ωB97X-D3(BJ) gives gaseous ZrCl3(Me-amd)⁺ (doublet, cation of: trichloro(N,N'-dimethylacetamidinato)zirconium) a highest Hirshfeld spin population among the chlorine atoms of 0.01 and a Hirshfeld spin population on the N,N'-dimethylacetamidinato ligand of 0.97. PBE0-D4//rev-vdW-DF2 predicts that the sublimation 1/2 Ga2(C7H10NO)2(Me)4(s) → GaC9H16NO(g) (C7H10NO has SMILES [O-]N=C1CC2CCC1C2) (2 formula units per primitive cell of the C2/c molecular crystal) (remark: the same calculation in rev-vdW-DF2 missed its lab check on differences between like compounds) has a sublimation energy excluding zero-point and thermal contributions of 173.2 kJ mol⁻¹ and a sublimation enthalpy at 298 K, estimated as the static lattice energy magnitude minus 2RT of 168.2 kJ mol⁻¹. DFT-r2SCAN gives 4H-SiC (P63mc) with As on 2.08% of the Si sites (1.0×10²¹ cm⁻³) (periodic array of neutral dopants, site beside 4 C (quasi-cubic), at the undoped r2SCAN lattice, site symmetry 3m, no spin-orbit coupling) (remark: not checked against measurements; another form is close in energy, and other methods may prefer it) an EF − E_CBM of 0.315 eV. RPBE//rev-vdW-DF2 gives OH adsorbed on Al-terminated θ-CuAl2(001) precovered with 13.7 O per nm² (1.46 nm² cell) (remark: the same calculation in rev-vdW-DF2 missed its lab check on clean surfaces; the surface itself rearranges; the layer rearranges into a lower form than its reference; the layer has a lower arrangement that the search missed; may include a further rebuilding of the surface) a formation energy referenced to gas-phase H2O and H2 of -1.94 eV and a change in adsorbate binding energy from the clean surface (positive = weakened, negative = strengthened) of -0.83 eV. HSE06 ΔSCF on r2SCAN geometries predicts that the O atom (of those within 4 Å) whose 1s level changes most at an O vacancy holding one H (charge +1) in amorphous InGaZnO4 of low density (5.24 g/cm³) (remark: not checked against measurements; a learned potential made the glass; some sites aren't minima in HSE06; some sites include a lasting rearrangement of the glass) has a 1σ scatter in ΔEB(O 1s) over 24 sites of 0.53 eV. PBE0-D3(BJ)/SMD//B3LYP-D4 predicts that aqueous-phase scission of the silicon–oxygen bond in SiF3-OSi(OH)3 (a molecular model for SiO2) by the NH2O⁻ ion (plus 3 explicit H2O, etchant conc. 1 M, proceeding associatively) (remark: this method missed its lab check) has a relative Gibbs energy of the post-reaction complex (25 °C, separated reactants as zero) of -77.6 kJ mol⁻¹. r2SCAN on r2SCAN+rVV10 geometries gives a free-standing (101) film of 12 cation layers cut from polar orthorhombic (Pca21) ZrO2 (polar axis c, bare, faces named by its polarization as cut) (remark: not checked against measurements; the film left that phase as it relaxed, and what it became depends on the search) a surface excess energy per unit area relative to the parent crystal, averaged over both sides of 1.846 J m⁻², an energy with respect to the bulk monoclinic (P21/c) phase of 406.1 meV per cation and a vacuum level (VL) offset of the +P face with respect to the −P face of 0.01 eV. DFT-HSE06 gives a substitutional C impurity at the N site (C_N) in disilicon dinitride oxide (No. 36) (minimum-energy configuration at every charge state) (remark: not checked against measurements) a hydrostatic strain-induced shift in formation energy for charge state q = +1 at ΔV/V = -1.5%, with EF at the valence band maximum of 28 meV, a hydrostatic strain-induced shift in formation energy for charge state q = +1 at ΔV/V = +1.5%, with EF at the valence band maximum of -44 meV, a ΔE_form (-2% biaxial strain, (001) plane, q = +1, EF at VBM) of -73 meV, a ΔE_form (+2% biaxial strain, (001) plane, q = +1, EF at VBM) of -60 meV, a strain-induced shift in formation energy for charge state q = +1 with EF at the valence band maximum, uniaxial stress along [100], ε = -1% of -20 meV and a strain-induced shift in formation energy for charge state q = +1 with EF at the valence band maximum, uniaxial stress along [100], ε = +1% of 7 meV. optB88-vdW//rev-vdW-DF2 gives the reaction CH2CNCH2* → CH2N* + CH2C* on Al/Rh-terminated RhAl(110) (remark: not checked against measurements) an energy of reaction with all species adsorbed separately of 0.01 eV. optB88-vdW//rev-vdW-DF2 gives the reaction Ni(tmeda)Cl2* + H* → Ni(tmeda)Cl* + HCl* on Ni/Si-terminated NiSi(111) (tmeda: tetramethylethylenediamine) (remark: this method puts whole depositions too far uphill) an energy of reaction with all species adsorbed separately of -0.02 eV. r2SCAN+rVV10 predicts that a shorted capacitor of polar (Pca21) Hf0.5Zr0.5O2 (001) between Ti-ended TiN(111) electrodes (8 cation planes thick, ordered alloy, rock-salt TiN strained to fit the film, abrupt single-domain model, polarization counted from cubic fluorite, with 1/2 F added for each outermost cation at its top interface, polarized toward the top interface, at the interface that the polarization points toward) (remark: not checked against measurements; the film reconstructed here) has a greatest out-of-plane protrusion of the film's O atoms past its interfacial cation layer of 1.47 Å. one-shot HSE06 on r2SCAN+rVV10 orbitals and geometries predicts that the 8-cation-layer α-Al2O3(01-12) slab (corundum, R-3c) in vacuum (hkl for a 4.8 × 4.8 × 13.0 Å cell, ε_biax = +2%, bare) (remark: not checked against measurements; the k-mesh can miss a band edge) has an Eea relative to the bulk conduction-band edge (mean of both sides) of 0.29 eV. r2SCAN-D4//ωB97X-D3(BJ) gives the product complex of the gas-phase reaction HfCpCl3 + SiH(OSiH3)3 → HfHCpCl2 + SiCl(OSiH3)3 (singlet; second reactant: a molecular model of a hydride; surface modeled: silica) (remark: not checked against measurements) an enthalpy minus the summed enthalpies of the isolated reactants, all at 298 K of 52.5 kJ mol⁻¹. DFT-PBEsol gives O solute at the Σ9(114)[1-10] STGB in fcc Rh (areal solute density 1/1.23 nm⁻²) (remark: only its sign in r2SCAN was checked against measurements; the fracture surfaces are metastable) a Rice-Wang change in work of separation per solute atom, solute at its most stable site on either fracture surface (negative if embrittling) of -2.34 eV. RPBE gives S substituting for Si at the coincidence interface of Si-terminated CoSi2(111) with N-terminated WC-type TaN(0001) (one solute atom per 0.86 nm², matched at 7:12 surface cells, rotated by 10.9°, TaN strained by -2.2% and -2.2%) (remark: not checked against measurements; an idealized interface, with no sites tried inside the TaN; a lower structure may exist; the clean interface may be only metastable) a min E_seg vs. substitutional solute in bulk CoSi2 (E_seg < 0: segregation favored) of -0.61 eV. scalar-relativistic r2SCAN predicts that an isolated pair of neutral Na and Lu atoms (lowest electronic state found, positive if the Lu end is positive) has a dipole moment with the atoms 2 Å apart of -1.17 D, a dipole moment with the atoms 2.2 Å apart of -1.42 D, a dipole moment with the atoms 2.4 Å apart of -1.60 D, a dipole moment with the atoms 2.6 Å apart of -1.80 D, a dipole moment with the atoms 2.8 Å apart of -1.05 D and a dipole moment with the atoms 3 Å apart of -1.29 D. r2SCAN+rVV10 gives the reaction Nb-O + H2O → Nb-OH + H-O of one molecule with one Nb-O bond in Nb2O5 in the amorphous state (for one representative 1.91 Å Nb–O bond, attacked Nb coordinated by 5 O, leaving O by 2 Nb, Nb–O–Nb angle 151°) (remark: this method missed its lab check on reaction energies; a learned potential made the glass; other bonds change too; the search is unsure in glasses with a metal; the attacked bond doesn't fully break) an overall reaction energy from the free gas molecule and guest-free glass to the product (negative if downhill) of -0.59 eV. RPBE//r2SCAN+rVV10 gives an inhibitor layer of octylphosphonic acid (bound by OctPO3H2 → PC8H18O3* + ½ H2) on clean Mo(110) surface (1.54 nm² periodic slab model) (remark: r2SCAN+rVV10 missed its lab check on layers' densities and losses) a reaction energy per additional molecule on increasing the coverage from 0 to 0.7 nm⁻² of -0.95 eV, a reaction energy per additional molecule on increasing the coverage from 0.7 to 1.3 nm⁻² of -0.84 eV, a reaction energy per additional molecule on increasing the coverage from 1.3 to 2 nm⁻² of -0.49 eV, a reaction energy per additional molecule on increasing the coverage from 2 to 2.6 nm⁻² of -1.00 eV, a reaction energy per additional molecule on increasing the coverage from 2.6 to 3.3 nm⁻² of -1.49 eV and a reaction energy per additional molecule on increasing the coverage from 3.3 to 3.9 nm⁻² of -0.43 eV. DFT-HSE06 predicts that a-In-Ga-Zn-O (In:Ga:Zn = 1:3:2) containing an H_i defect (site mean, EF set to the CBM, μ = ½E(H2)) (remark: a learned potential made the glass; not checked against measurements; some of its traps are shallow in r2SCAN, and may ionise in a larger cell) has a defect formation energy, q = -1 of 0.49 eV. B2GP-PLYP-D3(BJ)//ωB97X-D3(BJ) predicts that gaseous RuO4 (name: ruthenium tetroxide) (remark: not checked against measurements; the double hybrid and the other functionals disagree) has an adiabatic IP of 13.53 eV and a vertical detachment energy of the anion of 2.03 eV. ωB97X-D3(BJ) predicts that gaseous HfH4 (name: hafnium tetrahydride) has a Hf(center)–H(ligand) distance of 1.849 Å, a smallest angle subtended at hafnium by two bonded hydrogen atoms of 109 deg and a widest angle at hafnium between two Hf–H bonds of 110 deg. HSE06 on r2SCAN geometries (VASP) gives interstitial H at the (111) extrinsic stacking fault in silicon (No. 227) (in the q = +1 charge state) (remark: not checked against measurements) an E_seg at the lowest-energy site in or beside the fault (negative means bound) of -0.049 eV. LAK + Boltzmann transport with a constant mean free path gives LuRh3C (No. 221) (r2SCAN-relaxed structure) (remark: the same calculation in r2SCAN missed its lab check; the mean Hall coefficient's sign depends on the scattering that is assumed) a low-field Hall coefficient R0 at T = 295 K of -15.2 ×10⁻¹⁰ m³/C. LAK on r2SCAN geometries gives an O atom (bonded to 3 In; to 3 In and 1 Ga without the defect; 2.56 Å from the defect) at an O vacancy holding one H (charge +1; as H on metal; the missing O was bonded to 4 In; nearest metals In at 2.0 Å, In at 2.4 Å, In at 2.5 Å, In at 2.6 Å and In at 3.2 Å) in amorphous In-Ga mixed oxide with a molar In-to-Ga ratio of 3:1 (remark: such values missed their lab check; a learned potential made the glass) a ¹⁷O quadrupole coupling constant (C_Q) of 3.00 MHz.